Computed values

Formula, Symmetry, Method, Conduction-band effective mass [m_0]
HfGe2Si3N8, Cc, LAK, 0.43